In the lab, the (110) surface of Pd (Fm-3m) shows a work function of 5.2 eV (single crystal, (110) face, photoemission).
Task: estimate the optB88-vdW result for the (110) surface of Pd (Fm-3m) (4.1 Å film).
Answer: work function 4.97 eV